| Formula | System | Theory | Remark | Result |
|---|---|---|---|---|
| freestanding ZrO2 membrane with (100) faces and 8 cation layers, derived from the tetragonal P42/nmc polymorph | indexed to lattice parameters 3.6, 3.6 and 5.2 Å, clean slab with relaxed in-plane lattice vectors, areas of the bulk-truncated slab | one-shot HSE06 on r2SCAN+rVV10 orbitals and geometries | not checked against measurements | energy of the parent bulk crystal relative to the bulk monoclinic (P21/c) phase 96.6 meV per cation |
| a free-standing (112) film of 8 cation layers cut from tetragonal (P42/nmc) HfO2 | indexed on a 3.6 × 3.6 × 5.2 Å cell, 2×1 cell, bare | r2SCAN+rVV10 | not checked against measurements | energy of the parent bulk crystal relative to the bulk monoclinic (P21/c) phase 127.8 meV per cation |
| free-standing (001) slab of polar orthorhombic (Pca21) Hf0.5Zr0.5O2 with 6 cation layers | polarization along c, Hf and Zr on alternating planes, (1×2) surface cell of 53 Å² with 1 extra F⁻ on the positive side and 1 F on O sites on the negative side | r2SCAN on r2SCAN+rVV10 geometries | not checked against measurements | energy of the parent bulk crystal relative to the bulk monoclinic (P21/c) phase 55.3 meV per cation; vacuum-level shift on going from the negatively to the positively polarised face -0.10 eV |